First-principles data

When ruthenium replacing titanium in rutile (O2Ti) (charge +1, spin 3/2, about D2h symmetry, nucleus: O with 3 Ti at 1.95 to 1.96 Å, 4.09 Å from the atom with the most spin, mean of 8 alike) is calculated with r2SCAN on HSE06 geometries (remark: in a test radical the isotropic part was over 25% off the all-electron value), the isotropic ¹⁷O hyperfine coupling a is -0.23 MHz and the axial ¹⁷O hyperfine coupling b (A∥ = a + 2b) is -0.27 MHz. We ran DD-PBE0 on HSE06 geometries on the nitrogen-zinc pair (N_O–Zn_Ga) in beta-Ga2O3 (space group C2/m) (charge +2, spin 1, on the Ga site with 4 O at a mean 1.84 Å and the O site with 3 Ga at a mean 1.91 Å, about C1 symmetry, nucleus: O with 1 N at 1.27 Å and 1 Ga at 2.05 Å, 1.27 Å from the atom with the most spin) (remark: the ground state is unsure) and found that its isotropic ¹⁷O hyperfine coupling a is -22.0 MHz, its axial ¹⁷O hyperfine coupling b (A∥ = a + 2b) is 19.4 MHz, its quadrupole coupling eQVzz/h of ¹⁷O is -8.53 MHz and its net spin on the atom (in its Voronoi cell) is 0.427 electrons. When gallium replacing germanium in argutite (GeO2) (charge 0, spin 1/2, about Cs symmetry, nucleus: O with 3 Ge at 1.89 to 1.90 Å, 2.64 Å from the atom with the most spin, mean of 2 alike) is calculated with hybrid DFT (HSE06), the isotropic ¹⁷O hyperfine coupling a is -4.03 MHz, the axial ¹⁷O hyperfine coupling b (A∥ = a + 2b) is -5.88 MHz, the quadrupole coupling eQVzz/h of ¹⁷O is 7.63 MHz, the field-gradient asymmetry η is 0.18, the net spin on the atom (in its Voronoi cell) is 0.030 electrons and the net s spin on the atom (in its PAW sphere) is 0.001 electrons. When Ge on Si's site next to Hf on Si's site in alpha-quartz SiO2 (space group P3221) (charge -1, spin 1/2, about C1 symmetry, nucleus: O with 1 Si at 1.59 Å and 1 Ge at 1.83 Å, 1.83 Å from the atom with the most spin) is calculated with DD-PBE0 on HSE06 geometries (remark: a lower, rearranged state exists), the isotropic ¹⁷O hyperfine coupling a is -144 MHz, the axial ¹⁷O hyperfine coupling b (A∥ = a + 2b) is -20.0 MHz, the quadrupole coupling eQVzz/h of ¹⁷O is -4.67 MHz and the net spin on the atom (in its Voronoi cell) is 0.128 electrons. When osmium replacing aluminum in sapphire (Al2O3) (charge -2, spin 1/2, about C1 symmetry, nucleus: O with 3 Al at 1.74 to 1.89 Å and 1 Os at 2.39 Å, 2.39 Å from the atom with the most spin) is calculated with r2SCAN on HSE06 geometries (remark: this charge is never the stable one; in a test radical the isotropic part was over 25% off the all-electron value), the isotropic ¹⁷O hyperfine coupling a is -158 MHz and the axial ¹⁷O hyperfine coupling b (A∥ = a + 2b) is -21.3 MHz. We ran DD-PBE0 on HSE06 geometries on N on O's site next to Y on Hf's site in monoclinic HfO2 (space group P21/c) (charge -1, spin 1/2, on the O site with 4 Hf at a mean 2.20 Å, about C1 symmetry, nucleus: O with 2 Hf at 2.00 to 2.08 Å and 1 Y at 2.16 Å, 2.67 Å from the atom with the most spin) (remark: this charge is never the stable one) and found that its isotropic ¹⁷O hyperfine coupling a is -7.07 MHz, its axial ¹⁷O hyperfine coupling b (A∥ = a + 2b) is -4.49 MHz, its quadrupole coupling eQVzz/h of ¹⁷O is -1.04 MHz and its net spin on the atom (in its Voronoi cell) is 0.025 electrons. When the tungsten-vacancy pair (W_Hf–v_Hf) in ordered Hf0.5Zr0.5O2 (space group Pc) (polar orthorhombic phase, Hf and Zr in alternate (001) planes, charge -3, spin 1/2, about C1 symmetry, nucleus: O with 1 W at 2.07 Å, 2 Zr at 2.16 to 2.35 Å and 1 Hf at 2.29 Å, 2.07 Å from the atom with the most spin) is calculated with hybrid DFT (HSE06), the isotropic ¹⁷O hyperfine coupling a is 1.07 MHz, the axial ¹⁷O hyperfine coupling b (A∥ = a + 2b) is -4.87 MHz, the quadrupole coupling eQVzz/h of ¹⁷O is -2.09 MHz, the field-gradient asymmetry η is 0.78, the net spin on the atom (in its Voronoi cell) is 0.039 electrons and the net p spin on the atom (in its PAW sphere) is 0.011 electrons. When Si on Y's site next to a vacancy of Y in cubic Y2O3 (space group Ia-3) (charge -1, spin 1/2, on the Y site with 6 O at a mean 2.28 Å and the Y site with 6 O at a mean 2.28 Å, about C1 symmetry, nucleus: O with 2 Y at 2.19 to 2.21 Å, with the most spin) is calculated with hybrid DFT (HSE06) (remark: this charge is never the stable one), the isotropic ¹⁷O hyperfine coupling a is -37.5 MHz, the axial ¹⁷O hyperfine coupling b (A∥ = a + 2b) is -129 MHz, the quadrupole coupling eQVzz/h of ¹⁷O is -16.0 MHz, the field-gradient asymmetry η is 0.04, the net spin on the atom (in its Voronoi cell) is 0.900 electrons and the net s spin on the atom (in its PAW sphere) is 0.011 electrons. When Li on Mg's site next to Li on Mg's site in MgO (space group Fm-3m) (charge 0, spin 1, about D2h symmetry, nucleus: O with 4 Mg at 2.09 to 2.12 Å and 2 Li at 2.38 to 2.39 Å, with the most spin, mean of 2 alike) is calculated with PBEsol on HSE06 geometries (remark: HSE06, which gave the structure, may spread the hole too far; not a gapped ground state in this method), the isotropic ¹⁷O hyperfine coupling a is -7.97 MHz, the axial ¹⁷O hyperfine coupling b (A∥ = a + 2b) is -25.4 MHz, the quadrupole coupling eQVzz/h of ¹⁷O is -5.95 MHz and the net spin on the atom (in its Voronoi cell) is 0.439 electrons. When vanadium replacing zinc in OZn (charge +1, spin 1, about C3v symmetry, nucleus: O with 4 Zn at 1.97 to 2.01 Å, 3.15 Å from the atom with the most spin) is calculated with r2SCAN on HSE06 geometries (remark: in a test radical the isotropic part was over 25% off the all-electron value), the isotropic ¹⁷O hyperfine coupling a is -0.03 MHz and the axial ¹⁷O hyperfine coupling b (A∥ = a + 2b) is -0.29 MHz. When Ga on Zr's site next to Nb on Zr's site in monoclinic ZrO2 (space group P21/c) (charge +1, spin 1/2, about C1 symmetry, nucleus: O with 3 Zr at 2.04 to 2.18 Å, 2.94 Å from the atom with the most spin) is calculated with hybrid DFT (HSE06) (remark: a lower, rearranged state exists), the isotropic ¹⁷O hyperfine coupling a is -3.71 MHz, the axial ¹⁷O hyperfine coupling b (A∥ = a + 2b) is -4.15 MHz, the quadrupole coupling eQVzz/h of ¹⁷O is -0.94 MHz, the field-gradient asymmetry η is 0.49, the net spin on the atom (in its Voronoi cell) is 0.022 electrons and the net s spin on the atom (in its PAW sphere) is 0.001 electrons.